{"compound": "FeCoB (iron cobalt boride)", "space_group": "Ima2, No. 46", "method": "DFT-r2SCAN", "electronic density of states near the Fermi level (within about 0.2 eV) [states/eV per atom]": 0.485, "spin polarization ratio near the Fermi energy [%]": -55.74, "largest local spin magnetic moment μ_spin [μB]": 2.497}
{"compound": "W-Cr compound W6Cr7", "space_group": "R-3m, No. 166", "method": "DFT-PBE", "volume [Å³/atom]": 13.7}
{"compound": "LiAgCl2 (lithium silver chloride)", "space_group": "P4/mmm, No. 123", "method": "DFT-PBEsol", "volume [Å³/atom]": 19.1}
{"compound": "InLiO (indium lithium oxide)", "space_group": "P4/mmm, No. 123", "system": "at a (001) biaxial strain of -1.5%, indices referred to the ordered structure's axes", "method": "DFT-PBEsol", "a-axis lattice constant [Å]": 2.938, "c-axis lattice parameter [Å]": 4.472}
{"compound": "Pd-Au-Cu-Sn compound PdAu2Cu3Sn6", "space_group": "R3, No. 146", "method": "WC", "remark": "doubtful: it includes the strain energy of another functional's geometry", "enthalpy of mixing ΔH_mix from the R3 end members AuCuSn2 and PdCuSn2 [meV atom⁻¹]": -14.24}
{"compound": "Al3InN4 (aluminum indium nitride)", "space_group": "Pmmm, No. 47", "method": "MACE-MPA-0+D3(BJ) (machine-learned potential)", "formation energy [eV/atom]": -0.88}
{"compound": "α-Sn", "space_group": "Fd-3m, No. 227", "system": "(001) surface, H-terminated 5.0 Å slab", "method": "revPBE", "EA [eV]": 3.78}
{"compound": "PtPdSi (platinum palladium silicide)", "space_group": "P-62m, No. 189", "system": "(10-10) surface, film 5.6 angstroms in thickness", "method": "DFT-PBEsol", "WF [eV]": 4.97}
{"compound": "ZrPI", "space_group": "P3m1, No. 156", "method": "DFT (LDA)", "second-order elastic constant C13 [GPa]": 8.60, "second-order elastic constant C33 [GPa]": 51.62, "second-order elastic constant C44 [GPa]": 15.06, "ν_VRH": 0.206}
{"compound": "LiSiNO", "space_group": "Pca21", "system": "Cd substituting for Li, 1 in 8", "method": "DFT-HSE06", "remark": "doubtful", "total spin moment per cell [μB]": 1}
{"compound": "Ba6SiGeI4", "space_group": "Fdd2, No. 43", "system": "(010) surface, film 7.1 angstroms in thickness", "method": "HSE06@PBE", "theoretical energy gap [eV]": 0.97}
{"compound": "ScAlN2 (scandium aluminum nitride)", "space_group": "P-4m2, No. 115", "method": "GW (G0W0 from PBEsol)", "theoretical energy gap [eV]": 3.11}
{"compound": "InGaSe2 (indium gallium selenide)", "space_group": "Pmn21, No. 31", "method": "DFT-PBEsol", "remark": "doubtful", "ε_s": 22.3}
{"compound": "Al2PAs", "space_group": "R3m, No. 160", "system": "(11-20) surface, film 4.0 angstroms in thickness", "method": "DFT-r2SCAN", "remark": "doubtful: it includes the strain energy of another functional's geometry", "surface energy per unit area [J m⁻²]": 0.74}
{"compound": "α-Al2O3", "measured": "formation enthalpy = -1675.7 kJ/mol, or -3.4735 eV/atom (rhombohedral, 298 K)", "method": "SevenNet-l3i5 (machine-learned potential)", "formation energy [eV/atom]": -3.02}
{"compound": "CuInTe2 (copper indium telluride)", "space_group": "I-42d, No. 122", "system": "(110) surface, film 4.3 angstroms in thickness", "method": "DFT (LDA)", "average nearest-neighbour interatomic distance [Å]": 2.535, "slab thickness between the outermost nuclei [Å]": 2.757, "shortest interatomic distance [Å]": 2.459}
{"compound": "Li2ClF", "space_group": "P4/mmm, No. 123", "method": "GW (G0W0 from PBE)", "theoretical energy gap [eV]": 9.74}
{"compound": "willemite-II Si3N4", "system": "C substituting for N, substituted fraction x = 1/16", "measured": "undoped Si3N4 (amorphous): band gap = 5.0 eV (298 K)", "method": "DFT-PBE", "theoretical largest E_g near the Fermi energy [eV]": 2.290, "theoretical occupied-unoccupied gap [eV]": 1.095}
{"compound": "Mg4SiGe", "space_group": "R-3m", "system": "(11-20) surface, 4.5 Å film", "method": "DFT-PBE", "theoretical lowest direct band-gap energy E_dir [eV]": 0.415}
{"compound": "MgLa2TiO6 (magnesium lanthanum titanium oxide)", "space_group": "P21/c, No. 14", "system": "(010) surface, film 8.4 angstroms in thickness", "method": "DFT-PBEsol", "EA [eV]": 2.85}
{"compound": "HfO2", "space_group": "Pca21", "system": "(100) surface, 10.4 Å film", "method": "PW91", "ionization potential [eV]": 7.20}
{"compound": "Zr3TiN4 (zirconium titanium nitride)", "space_group": "R-3m, No. 166", "system": "Hf substituting for Zr (site 2 of 2), substituted fraction x = 1/12", "method": "DFT-PBE", "a-axis lattice constant [Å]": 3.197, "c-axis lattice parameter [Å]": 31.17, "mean dopant-site bond length (CN = 6) [Å]": 2.243, "per-atom volume change ΔV/V_0 [%]": -0.225}
{"compound": "Mo3Fe3Al2C2 (molybdenum iron aluminum carbide)", "space_group": "P-4m2, No. 115", "system": "neutral Mo-on-Fe antisite defect (10-fold site), 30-atom cell, μ_i = μ_i(pure element)", "method": "PET-OMat-S (machine-learned potential)", "formation energy E_f [eV]": 0.47}
{"compound": "Pb2SeTe", "space_group": "R-3m, No. 166", "system": "(11-20) surface, film 4.4 angstroms in thickness", "method": "LAK", "ionization potential [eV]": 4.83}
{"compound": "SiGeO4", "space_group": "I41md, No. 109", "system": "(110) surface, film 8.6 angstroms in thickness", "method": "HSE06@PBE", "ionization potential [eV]": 9.82}
{"compound": "Sb2S3", "space_group": "Pnma", "system": "sheet, 3 layers", "method": "PBE+D3(BJ)", "average nearest-neighbour interatomic distance [Å]": 2.533, "distance between the outermost atomic planes [Å]": 16.03, "average interlayer spacing [Å]": 5.612}
{"compound": "luzonite-type InGa3P4", "space_group": "P-43m", "method": "DFT-PBEsol", "bulk modulus K [GPa]": 79}
{"compound": "Ba3SrHg2Bi4", "space_group": "Cm", "method": "PBE+D3", "theoretical energy gap [eV]": 0.00}
{"compound": "Ba2ZrPbO6 (barium zirconium lead oxide)", "space_group": "P4/mmm, No. 123", "method": "DFT-r2SCAN", "volume [Å³/atom]": 15.3}
{"compound": "PdSi (palladium silicide)", "space_group": "P213, No. 198", "system": "(001) surface, film 7.3 angstroms in thickness", "method": "DFT-PBE", "electronic density of states near the Fermi level (within about 0.2 eV) [states/eV per atom]": 0.330}
{"compound": "Cd6MgHg5S6Te6", "space_group": "P31m, No. 157", "method": "PET-OMat-S+D3(BJ) (machine-learned potential)", "speed of sound (shear waves, polycrystal) [km s⁻¹]": 1.424, "Debye temperature from elastic constants [K]": 154.2}
{"compound": "Sn3SSe5", "system": "Sb substituting for Se (site 3 of 5) in a sheet, substituted fraction x = 1/15", "method": "WC", "largest local spin magnetic moment μ_spin [μB]": 0.131}